DFT results

Task: estimate the r2SCAN meta-GGA result for 4H-SiC (P63mc (form 1) before relaxation) (remark: doubtful: it includes the strain energy of another functional's geometry).
Answer: ΔE (vs. P-6m2 phase) -2095 meV atom⁻¹

Q: What does SevenNet-l3i5 (machine-learned potential) give for TiAl in R-3m?
A: The ΔE (vs. P-6m2 phase) is 1.05 meV atom⁻¹.

Task: estimate the PET-OMAD-S+D3(BJ) (machine-learned potential) result for ordered In0.5Al0.5N in I-42d.
Answer: ΔE (vs. P-6m2 phase) -319.4 meV atom⁻¹

Task: estimate the LAK result for CsCl-type TiCo (remark: doubtful: it includes the strain energy of another functional's geometry).
Answer: ΔE (vs. P-6m2 phase) -671.5 meV atom⁻¹

Task: estimate the AM05 result for CoCu in R-3m (remark: doubtful: it includes the strain energy of another functional's geometry).
Answer: ΔE (vs. P-6m2 phase) -16.90 meV atom⁻¹

Q: What does PET-OMat-S (machine-learned potential) give for ordered Cd0.5Zn0.5S in R3m?
A: The ΔE (vs. P-6m2 phase) is -163.3 meV atom⁻¹.

Q: What does MACE-MPA-0 (machine-learned potential) give for ordered In0.5Ga0.5N in I-42d?
A: The ΔE (vs. P-6m2 phase) is -259.9 meV atom⁻¹.

Q: What does SevenNet-0 (machine-learned potential) give for BN in Fmm2 (remark: doubtful: it includes the strain energy of another functional's geometry)?
A: The ΔE (vs. P-6m2 phase) is -0.74 meV atom⁻¹.

Q: What does PET-MAD-S 1.6+D3(BJ) (machine-learned potential) give for ordered Sc0.5Al0.5N in Pna21?
A: The ΔE (vs. P-6m2 phase) is -92.56 meV atom⁻¹.

Q: What does r²SCAN+rVV10 give for γ-InSe in R3m (remark: doubtful: it includes the strain energy of another functional's geometry)?
A: The ΔE (vs. P-6m2 phase) is -0.34 meV atom⁻¹.

Task: estimate the rev-vdW-DF2 result for ordered In0.5Ga0.5S in I4/mcm (input structure in space group I4/mcm).
Answer: ΔE (vs. P-6m2 phase) 4.47 meV atom⁻¹

Task: estimate the EAM (force field) result for B2 TiCu in Pm-3m (atoms initially in the CsCl-type arrangement).
Answer: ΔE (vs. P-6m2 phase) -66.83 meV atom⁻¹

Q: What does r2SCAN meta-GGA give for CoPd in R-3m (remark: doubtful: it includes the strain energy of another functional's geometry)?
A: The ΔE (vs. P-6m2 phase) is 7.56 meV atom⁻¹.

Q: What does DFT (PBEsol) give for wurtzite-derived BeSiN2 (remark: doubtful: it includes the strain energy of another functional's geometry)?
A: The ΔE (vs. P-6m2 phase) is -1114 meV atom⁻¹.

Q: What does PET-MAD-S 1.6 (machine-learned potential) give for PtAu in Pm-3m?
A: The ΔE (vs. P-6m2 phase) is 58.05 meV atom⁻¹.

Task: estimate the WC result for SiSb in Fm-3m (remark: doubtful: it includes the strain energy of another functional's geometry).
Answer: ΔE (vs. P-6m2 phase) -329.4 meV atom⁻¹

Q: What does DFT (PBE) give for ordered Sr0.5Ca0.5O in Pnma (remark: doubtful: it includes the strain energy of another functional's geometry)?
A: The ΔE (vs. P-6m2 phase) is -33.66 meV atom⁻¹.

Task: estimate the r²SCAN+rVV10 result for AlN in P-6m2 (atoms initially in the WC-type arrangement).
Answer: ΔE (vs. P-6m2 phase) 356.8 meV atom⁻¹

Q: What does DFT (PBEsol) give for YAgO2 in P-6m2 (input structure in space group P3m1) (remark: doubtful: it includes the strain energy of another functional's geometry)?
A: The ΔE (vs. P-6m2 phase) is 0.35 meV atom⁻¹.

Q: What does MS2 give for AuCu in Pm-3m (remark: doubtful: it includes the strain energy of another functional's geometry)?
A: The ΔE (vs. P-6m2 phase) is -85.23 meV atom⁻¹.

Task: estimate the MEAM (force field) result for NiCu in Cmmm.
Answer: ΔE (vs. P-6m2 phase) 76.26 meV atom⁻¹

Q: What does PET-OMAD-S (machine-learned potential) give for ordered Zr0.5Ti0.5Ge in R-3m?
A: The ΔE (vs. P-6m2 phase) is 10.37 meV atom⁻¹.

Task: estimate the DFT-LDA result for CoFe in Cmmm (remark: doubtful: it includes the strain energy of another functional's geometry).
Answer: ΔE (vs. P-6m2 phase) 117.6 meV atom⁻¹

Q: What does SCAN give for TiTa in R-3m (remark: doubtful: it includes the strain energy of another functional's geometry)?
A: The ΔE (vs. P-6m2 phase) is -11.80 meV atom⁻¹.

Task: estimate the DFT (PBE) result for tetrataenite (NiFe) (input structure in space group P4/mmm) (remark: doubtful: it includes the strain energy of another functional's geometry).
Answer: ΔE (vs. P-6m2 phase) -76.09 meV atom⁻¹

Task: estimate the rVV10 result for 2H beta-GaSe (remark: doubtful: it includes the strain energy of another functional's geometry).
Answer: ΔE (vs. P-6m2 phase) 0.85 meV atom⁻¹

Task: estimate the PET-MAD-S 1.6 (machine-learned potential) result for TiV in Pm-3m.
Answer: ΔE (vs. P-6m2 phase) -54.78 meV atom⁻¹

Q: What does revPBE give for HfS in P63mc?
A: The ΔE (vs. P-6m2 phase) is 475.7 meV atom⁻¹.

Task: estimate the PBE+D3(BJ) result for GaS in R3m.
Answer: ΔE (vs. P-6m2 phase) -0.13 meV atom⁻¹

Task: estimate the SCAN result for LuY in Pm-3m (remark: doubtful: it includes the strain energy of another functional's geometry).
Answer: ΔE (vs. P-6m2 phase) 101.4 meV atom⁻¹

Q: What does DFT (PBEsol) give for SnSb in P63/mmc (remark: doubtful: it includes the strain energy of another functional's geometry)?
A: The ΔE (vs. P-6m2 phase) is -78.18 meV atom⁻¹.

Task: estimate the r²SCAN+rVV10 result for hexagonal GaTe.
Answer: ΔE (vs. P-6m2 phase) 0.05 meV atom⁻¹